formula  case  method  remark  mean ICOHP for I-Si pairs where the added I binds to 1 Si [eV]  avg. I-Si bond order from ICOBI, added I on 1 Si
Si(111), with one H on each top Si atom, after replacing 0.9 H per nm² by I  1.15 nm² cell  r2SCAN+rVV10  from a provisional projection  -5.14  0.91